Computed values

r2SCAN+D4 run on Hf4Bi3Te (#59) finished: calculated density = 11.56 g/cm3, decomposition energy (negative if stable) = -10 meV/atom, electronic density of states at the Fermi level N(EF) = 0.41 per eV per atom
r²SCAN run on Ta4CoBe (#97), (112) surface, spin-unpolarized finished: WF = 4.2 eV
r2SCAN+rVV10 run on Hf5O2 (C2/c), (001) surface finished: WF = 3.2 eV
HSE run on Lu2Sn2O7 (#227) finished: computed smallest valence-to-conduction band separation at the same k-point = 4.42 eV, computed energy gap including spin-orbit interaction = 4.40 eV
a learned potential, on slabs that it relaxed and DFT didn't run on Ag2InGaTe2Se2 (C2) finished: weighted surface energy ⟨γ⟩ from the Wulff construction (slabs optimised with an ML potential, not with DFT) = 0.43 J/m^2, area fraction of the dominant facet family in the Wulff shape (MLIP-relaxed slabs, no DFT relaxation) = 35 %, flatness of the equilibrium crystal shape from slabs relaxed with a machine-learning potential rather than DFT = 1.135, Wulff shape elongation (MLIP-relaxed slabs, no DFT relaxation) = 1.14, sphericity of the equilibrium crystal shape from slabs relaxed with a machine-learning potential rather than DFT = 0.92
r2SCAN+rVV10 run on Ta2Mo3 (#139), (103) surface finished: surface formation energy = 3.7 J/m^2
GGA-PBEsol run on Ti8N5 (#115) finished: formation energy per atom = -1.6 eV atom⁻¹
GGA-PBEsol run on ordered Zr0.25Ti0.75 (#194) finished: calculated density = 5.36 g/cm3, decomposition energy (negative if stable) = 38 meV/atom, electronic density of states at the Fermi level N(EF) = 1.16 per eV per atom
the study of a defect (r2SCAN, against HSE06's band edges) run on Ga3SiCN3 (#6), Ni_{Ga} finished: energy of formation of the defect with the Fermi energy at the gap centre, in the growth limit that favours it = 3.81 eV
r²SCAN run on Sr7Bi3O2 (#139) finished: shear modulus μ = 20 GPa, E-modulus = 51 GPa
r²SCAN run on Ca7V3N9 (#2) finished: formation energy per atom = -1.3 eV atom⁻¹
r²SCAN run on Ti12SnSb3 (#47) finished: calculated density = 6.12 g/cm3, decomposition energy (negative if stable) = 3 meV/atom, cohesive energy = 4.61 eV atom⁻¹, electronic density of states at the Fermi level N(EF) = 0.86 per eV per atom